Computed values

IrPt2Cu [Pmmm]
functional: SevenNet-0 (machine-learned potential)
remark: doubtful: it relaxed to a cell whose proportions differ from the given one's by over 8%
energy of formation: 0.0 eV per atom

LiYS₂ [P3̄m1, No. 164]
functional: LDA
energy of formation: -2.1 eV per atom